Computed values

* wurtzite AlN with La on 25% of the cation sites, with the dopants confined to every second basal plane, stress-free, Al36La12N48 cell: r2SCAN+rVV10 crystal volume per cation-sublattice site 25.50 Å³, axial ratio c/a 1.630, mean wurtzite internal parameter u 0.3788
* Ga-Zn-O in the amorphous phase (Ga:Zn at. ratio 1:1), O atom (bonded to 1 Ga and 3 Zn; 2.76 Å from the defect) at interstitial H (charge -1; as a hydroxyl; nearest metals Zn at 2.5 Å, Ga at 2.6 Å, Zn at 2.6 Å, Zn at 2.6 Å and Zn at 2.6 Å): HSE06 on r2SCAN geometries (remark: such values missed their lab check; a learned potential made the glass; it may ionize in a larger cell; metals trap two of the electrons, and in HSE06 such forms are almost never as stable as charge +1; includes a lasting rearrangement of the glass) ¹⁷O C_Q -2.50 MHz
* clean Si(100)-p(2×2) with buckled dimers, band of the skeletal bend at CH2 bonded to C and N (one mode per cell) at the reacting site after the step Hf(NEtMe)4 → Hf(NEtMe)3* + NEtMe*, 1.2 nm² surface cell: DFT (PBEsol) (remark: the product may have lower forms) harmonic normal-mode frequency 294 cm-1
* aniline adsorbed on diamond(100)-(2×1), with one H on each dimer atom, coverage 0.99 per nm², intact: r2SCAN+rVV10 surface deformation energy 0.00 eV, molecular deformation energy on adsorption 0.00 eV, interaction term of the adsorption energy, with adsorbate and surface in their deformed geometries -0.50 eV, non-local dispersion part of the adsorption energy -0.37 eV
* O-site F in amorphous Ga-Zn mixed oxide ([Ga]:[Zn] = 2:1), for EF at the conduction band minimum and ½F2 and ½O2 reservoirs, at the oxygen site formerly bound to gallium at 1.85 and 2.03 Å and zinc at 2.12 and 2.15 Å: DD-PBE0 (remark: a learned potential made the glass; not checked against measurements; one site in one model) E_form, charge state +1 0.05 eV
* amorphous HfO2 surface bearing 6.7 OH groups per nm², reaction O-H* + MoO2Cl2 → O-MoO2Cl* + HCl at a full inhibitor layer of trimethoxy(propyl)silane (bound by Si(nPr)(OMe)3 + H* → SiC5H13O2* + CH4O; 2.5 per nm²), less one molecule per cell,, surface cell area 1.19 nm²: r2SCAN+rVV10 (remark: an unconfirmed saddle; one patch of a glass that a learned potential made) Bader charge on the reacting O atom in the transition state -1.12 e, Bader charge on the reacting H atom in the transition state 0.55 e, Bader charge on the reacting Mo atom in the transition state 2.58 e, Bader charge on the reacting Cl atom in the transition state -0.64 e
* amorphous SiO2 surface bearing 4.1 OH groups per nm², bis(diethylamino)silane adsorbed on a full inhibitor layer of (dimethylamino)trimethylsilane (bound by SiMe3(NMe2) + H* → SiC3H9* + C2H7N; 2.8 per nm²), surface cell area 1.45 nm²: r2SCAN+rVV10 (remark: one patch of a glass that a learned potential made; the slab has a lower form) net QTAIM (Bader) charge of the adsorbed species 0.00 e
* electron-impact ion-pair formation from gas-phase GeHFCl2 giving GeFCl2⁺ and H⁻: CCSD(T)//ωB97X-D3(BJ) (remark: not checked against measurements) thermodynamic energy threshold E_thr at 0 K 11.60 eV
* anatase-phase TiO2 with 1 Ti replaced by Y and 1 O replaced by Cl in a cell of 16 formula units, lowest-energy configuration found, zero stress, space group Pm, axes of the ideal anatase cell with a ≤ b: PBEsol on r2SCAN+rVV10 geometries (remark: not checked against measurements) site-averaged aa component of the O Born effective charge tensor -3.11 e, average Z*bb(O) -3.01 e, average c-axis Born charge of oxygen -2.81 e, site-averaged aa component of the Cl Born effective charge tensor -0.43 e, average Z*bb(Cl) -2.07 e, average c-axis Born charge of chlorine -0.89 e
* the reaction Cu(cyclo[CH2CH2CHCHCH2CHCHCH])(hfac)* → Cu(hfac)* + cyclo[CH2CH2CHCHCH2CHCHCH]* on Al-terminated θ-CuAl2(001), hfac: hexafluoroacetylacetonate: optB88-vdW//rev-vdW-DF2 (remark: this method puts whole depositions too far uphill; a pose with a barely broken bond is lower) reaction energy at infinite separation of the adsorbed species -0.76 eV
* α-Al2O3 (R-3c), Os on Al's site, net spin 1 μB at charge 0 and 0 μB at charge -1: DD-r2SCAN (0/1−) defect level above the top of the valence band 6.01 eV, (0/1−) defect level below the bottom of the conduction band 4.14 eV
* perovskite BaSnO3, (001) film at -1% biaxial strain, space group I4/mcm, pseudocubic axes a ≤ b, single domain at 0 K and fixed strain: DFT (PBEsol) (remark: not checked against measurements; functionals give different space groups) out-of-plane dielectric constant between fields of ±1 MV/cm 21.3, P(1 MV/cm) − P(0) along the film normal 1.80 μC/cm2, volumetric energy storage density (ESD) at 1 MV/cm applied across the film thickness 0.90 J/cm³
* SeBr2⁺ + O + 2e⁻ channel in electron ionization of gaseous SeOBr2: PBE0-D3(BJ)//ωB97X-D3(BJ) (remark: not checked against measurements) thermodynamic energy threshold E_thr at 0 K 12.34 eV
* InGaZnO4 quenched into the amorphous state at 270 K ps⁻¹, O atom (bonded to 1 In, 1 Ga and 2 Zn; 3.69 Å from the defect) at an O vacancy holding one H (charge +1; as H on metal; the missing O was bonded to 2 In and 2 Ga; nearest metals Ga at 1.8 Å, In at 2.1 Å, Ga at 2.3 Å, In at 2.5 Å and In at 3.6 Å): DFT (r2SCAN) (remark: such values missed their lab check; a learned potential made the glass) ¹⁷O C_Q 2.67 MHz, asymmetry parameter η of the electric field gradient tensor 0.53
* monoclinic (P21/c) Hf0.5Zr0.5O2 with La on 6.25% of the cation sites and compensating vacancies on 1.56% of the O sites, clamped to the polar phase's (111) plane at -3% biaxial strain, in its own lowest orientation, one quasi-random Hf15Zr15La2O63 cell: r2SCAN+rVV10 (remark: not checked against measurements) average low-frequency dielectric constant at constant strain 20.2, strain-clamped static permittivity along the film normal, long axis at ~55° and twofold axis at ~55° to the normal, normal within its acute angle 21.0, ε∞ (mean) 4.80, smallest principal component of the clamped static dielectric tensor 16.1, intermediate principal low-frequency dielectric constant at constant strain, ionic plus electronic 20.6, largest principal static εr at constant strain 24.0
* Si28B24N54C8H10 model of amorphous SiBCN with 8 at.% hydrogen, reaction Si-C + HBr → Si-Br + H-C of one molecule with one Si-C bond, search over bonds of this kind, lowest result: r2SCAN+rVV10 (remark: this method missed its lab check on reaction energies; the glass is a bond-switching model; this glass's gap and easiest reactions may be those of defects; the attacked bond doesn't fully break) reaction energy relative to the gas-phase molecule and the pristine glass (negative = exothermic) -2.67 eV
* antipolar orthorhombic Pbca ZrO2 with a carbon cation fraction of 3.12%, no applied stress, one SQS realization with cell contents Zr31CO64: r2SCAN+rVV10 effective CN of C 3.0, mean bond distance of C to its bonded neighbours 1.289 angstrom, effective CN of Zr 6.7, mean bond distance of Zr to its bonded neighbours 2.146 angstrom, effective CN of O 3.3, mean bond distance of O to its bonded neighbours 2.103 angstrom
* wurtzite AlN with Be on 12.5% of the cation sites and compensating vacancies on 4.17% of the N sites, cell and ions relaxed to zero stress, one Al42Be6N46 SQS cell, single ferroelectric domain: DFT (r2SCAN) (remark: not checked against measurements) piezoelectric constant e33 1.39 C m⁻², piezoelectric constant e31 -0.54 C m⁻², piezoelectric constant e15 -0.26 C m⁻², e31,eff of a substrate-clamped thin film -0.95 C m⁻²
* wurtzite BeO, Si in an interstitial position (Si_{i}): r2SCAN with HSE06 band edges (remark: a lower state may be missing; the host's gap may be too narrow) (0/1−) defect level above the top of the valence band 6.62 eV, (0/1−) defect level below the bottom of the conduction band 2.94 eV, (1−/2−) defect level above the top of the valence band 7.33 eV, (1−/2−) defect level below the bottom of the conduction band 2.23 eV
* clean copper (111) surface, reaction [C6H4N3]* + Ru(tmm)(CO)3 → [C6H4N3]Ru(tmm)(CO)2* + CO (Ru(tmm)(CO)3 = tricarbonyl(trimethylenemethane)ruthenium) at a full inhibitor layer of benzotriazole (bound by benzotriazole → C6H4N3* + ½ H2; 4.7 per nm²), less one molecule per cell,, surface cell area 1.48 nm²: r2SCAN+rVV10 (remark: not checked against measurements) ΔETS (vs. separated reactants) 1.43 eV, activation energy from the adsorbed state 2.00 eV, energy of the adsorbed products relative to the separated reactants 0.26 eV, E(separated products) − E(separated reactants) 1.22 eV
* zinc-blende SiGe (F-43m), vacancy–P complex (V_{Si}–P_{Si}), an ordered alloy, charge 0, spin 1/2, about C1 symmetry, nucleus: Si with 4 Ge at 2.40 to 2.41 Å, 2.41 Å from the atom with the most spin: hybrid DFT (HSE06) (remark: the ground state is unsure; the isotropic part lacks core polarization) ²⁹Si a_iso -16.9 MHz, axial component b of the ²⁹Si hyperfine tensor (A∥ = a + 2b) -4.82 MHz
* surface decomposition of Ru(CH2CHCHCH)* to Ru* + CH2CHCHCH* over Ru(10-11): RPBE//rev-vdW-DF2 (remark: the barrier may be too low, as DFT didn't follow the whole path) activation energy from the adsorbed reactant 0.94 eV
* free-standing (111) slab of polar orthorhombic (Pca21) Hf0.5Zr0.5O2 with 4 cation layers, polar axis along c, alternating Hf and Zr planes, 1 OH⁻ adsorbed on the positive surface and 1 H⁺ on the negative surface per 45 Å² cell: r2SCAN+rVV10 (remark: not checked against measurements; sensitive to the arrangement of H; the k-mesh can miss a band edge) bulk-referenced electron affinity (positive polarization face) 2.42 eV, electron affinity from the bulk CBM at the negative polar surface 1.96 eV
* wurtzite Al0.67Sc0.33N with Ga on 8.33% of the cation sites, (0001) film at +3% biaxial strain, one quasi-random Al28Sc16Ga4N48 cell, single domain: DFT (LDA) (remark: not checked against measurements) piezoelectric constant e33 4.19 C m⁻², piezoelectric constant e31 -0.84 C m⁻², piezoelectric constant e15 -0.10 C m⁻², e31,eff of a substrate-clamped thin film -5.54 C m⁻²
* C54 TiSi2 (Fddd), orientation-averaged, single crystal, fully diffuse surfaces, a < b < c: RPBE + a Boltzmann size-effect model (remark: not checked against measurements; its bulk resistivity comes from a calculation that missed its lab check) resistivity of a 5 nm wide square wire at 295 K 37.4 μΩ-cm, resistivity of a 10 nm wide square wire at 295 K 24.7 μΩ-cm, resistivity of a 20 nm wide square wire at 295 K 18.2 μΩ-cm, resistivity of a 50 nm wide square wire at 295 K 14.5 μΩ-cm
* wurtzite GaN (P63mc), Si dopant on a N site (Si_{N}), total magnetic moment 0 μB for q = +5 and 1 μB for q = +4: HISS (remark: it has rearranged away from the named sites; one charge is never the lowest (negative U); the same atoms are lower as another defect; an unsure charge correction; the carrier changes its orbital on the way; such barriers missed their lab check, and real ones can be far lower) activation barrier for capture of an electron at charge +5, Marcus model 0.94 eV, height of the crossing point above the initial-state minimum in the configuration coordinate diagram, hole capture at q = +4 0.08 eV, Marcus activation energy for hole capture by the defect in charge state +4 0.00 eV
* TaH3(ads) → TaH2(ads) + H(ads) on Si-terminated TaSi2(10-12): r2SCAN+rVV10//rev-vdW-DF2 (remark: the same calculation in rev-vdW-DF2 missed its lab check; the surface itself rearranges) activation energy from the adsorbed reactant 0.35 eV
* Sn_Ga-H complex near the a-Al2O3/a-InGaZnO4 interface, z = 0.6 Å into amorphous InGaZnO4, with z = 0 at interface 1: hybrid DFT (HSE06) (remark: one site in one model) net spin moment, q = +2 0.00 μ_B
* the reaction Al(CH3CH(CH2)CH3)(Cp)* → Al(CH3CH(CH2)CH3)* + (Cp)* on Al/Co-terminated CoAl(110): r2SCAN+rVV10//rev-vdW-DF2 (remark: the same calculation in rev-vdW-DF2 missed its lab check; the program warned about an electronic state; the slab's lower magnetic state isn't used) activation energy from the adsorbed reactant 0.53 eV
* Mo substituting for Ni at the Σ3 (112)[1-10] symmetric tilt grain boundary in CsCl-type NiAl, most stable site, one solute atom per 0.80 nm²: DFT (r2SCAN) smallest Mo-Al spacing around the Mo solute 2.51 angstrom, smallest Mo-Ni spacing around the Mo solute 2.83 angstrom, Bader charge of the molybdenum solute -2.56 e, Hirshfeld magnetic moment of the molybdenum solute 0.00 μ_B, V_Voronoi of the Mo solute 13.1 Å³
* gas-phase dissociative electron attachment e⁻ + Sn(OH)(Me-amd) → Sn(Me-amd)⁻ (rearranged) + OH, Me-amd: N,N'-dimethylacetamidinato: ωB97M-V//ωB97X-D3(BJ) (remark: not checked against measurements; a ground state's spin is unsure) thermodynamic energy threshold E_thr at 0 K 3.88 eV
* gas-phase reaction SiH2Cl2 → SiHCl + HCl: ωB97M-V//PBE0-D3(BJ) (remark: not checked against measurements) heat of reaction, ΔH, at 298 K 273.1 kJ mol⁻¹